Simulation summary

Within r²SCAN, Ti2Pt2Au2InAl (P-4m2) is found to have a mass density of 12.77 g/cm^3, a mean nearest-neighbor separation of 2.707 Å, a unit cell dimension a of 4.391 Å, a c-axis lattice parameter of 6.891 Å and an average of the 13 shortest interatomic distances from the Au site of 2.918 Å.

Mg₂CuGaTe₄ (#121) was studied in PET-OMAD-S (machine-learned potential), where its B0 equals 43 GPa.

CdZnGeSe₄ (#82) was studied in DD-RSH-CAM, where its calculated electronic band gap equals 2.14 eV.

CoPt4Ni (P4/mmm) (+1.5% uniaxial strain along [100]) was studied in EAM (force field), where its lowest zone-center optical phonon frequency (negative if imaginary) equals 58.39 cm⁻¹.